DFT results

Q: What does HSE06 give for trigonal KFeO6I (space group P312, trigonal) (under 5 GPa)?
A: The net moment is 0.22 μB/atom.

Task: estimate the PET-OMAD-S+D3(BJ) (machine-learned potential) result for Ag4Cl2IBr (space group I-4).
Answer: energy of formation -0.34 eV/atom

Q: What does PBEsol+DMFT give for orthorhombic MnFePt2Ni4 (space group Pmm2, orthorhombic)?
A: The calculated band gap is 0.00 eV.

Task: estimate the r2SCAN result for reidite (ZrSiO4).
Answer: energy of formation -3.40 eV/atom
In experiments on ZrSiO4 (phase not stated), the formation enthalpy is -484 kcal/mol (298 K).

Task: estimate the PBE result for DyFeCu12 (space group Fm-3c).
Answer: energy of formation -0.01 eV/atom

Q: What does r2SCAN+SOC give for trigonal Y2Pt3PdSn2 (space group P3m1, trigonal)?
A: The volume is 20.1 Å³/atom.

Task: estimate the r2SCAN result for tetragonal BeCaO2 (space group I-42d, tetragonal).
Answer: volume 10.2 Å³/atom

Task: estimate the B1WC result for triclinic ReTe2Cl12 (space group P-1, triclinic) (-2.4% uniaxial deformation along [001]).
Answer: largest spin moment on one atom 2.403 μB

Task: estimate the LDA result for tetragonal Ag2BaNb2O7 (space group I4/mmm, tetragonal).
Answer: hole mass (harmonic mean over directions) 1.544 m_e

Task: estimate the r2SCAN result for orthorhombic PtCo3Si8 (space group Cmmm, orthorhombic).
Answer: calculated band gap 0.00 eV

Q: What does PBEsol give for orthorhombic Ti3In5 (space group Cmmm, orthorhombic)?
A: The volume is 19.4 Å³/atom.

Task: estimate the PBEsol result for rhombohedral Mg3Zn2STe4 (space group R3m, rhombohedral).
Answer: mean electron mass 0.18 m_e